We ran HSE06+D3 on N3S3F3 (space group R-3) and found that its computed energy gap is 5.61 eV.
When Ca3Bi2O (space group Pbam, no. 55) is calculated with r²SCAN+rVV10, the mean atomic volume is 26.4 Å³/atom.
We ran r²SCAN on Sc3Ga (space group P63/mmc, no. 194) and found that its shear modulus μ is 42 GPa and its E is 106 GPa.
We ran PBEsol on Cu2SnSe2S (space group Cmc21, no. 36) and found that its magnetic moment per atom is 0.00 μB/atom.
When the (10-11) surface of InSnTe2 (space group R-3m) is calculated with r²SCAN+rVV10, the workfunction is 4.29 eV.
When the (001) surface of ZrTa2N (space group P4/nmm, no. 129) is calculated with the study of adsorption in HSE06+D4 (starting from r²SCAN's structures), the ΔE_ads of H (HSE06-D4) is 0.09 eV.
When Bi8In4TaNb3O28 (space group P2/m, no. 10) is calculated with HSE06, the computed energy gap is 3.16 eV.
When BaTiTeO6 (space group P-31c, no. 163) is calculated with r²SCAN, the bulk modulus B0 is 97 GPa.
When the (101) surface of Nb2Mo (space group I4/mmm, no. 139) is calculated with r²SCAN, the E_surf is 2.84 J m-2.
When monoclinic GeAs (space group C2/m, no. 12) is calculated with r²SCAN+rVV10, the magnetic moment per atom is 0.00 μB/atom.
We ran r²SCAN on Ti2ON2 (space group P1) (remark: no self-trapped carrier was found) and found that its EST(h⁺) is 0.00 eV.
When the (021) surface of K2Pb2Te3 (space group C2/c, no. 15) is calculated with r²SCAN+rVV10, the E_surf is 0.27 J m-2.
When Ba6YCr(BO3)6 (space group R-3) is calculated with HSE06, the formation energy per atom is -2.92 eV per atom.
We ran HSE06 with spin-orbit coupling on BiCuOS (space group P4/nmm, no. 129) and found that its minimum direct gap minus fundamental gap from HSE06 with spin-orbit coupling is 0.13 eV and its HSE06 band gap reduction due to spin-orbit coupling is 0.46 eV.
When MgMnBi (space group P21/m, no. 11) is calculated with r²SCAN, the formation energy per atom is -0.12 eV per atom.
We ran DD-r²SCANH with spin-orbit coupling on Sr2Bi2S5 (space group P-3m1) and found that its DD-r²SCANH Eg(min. direct) − Eg(fundamental) is 0.00 eV.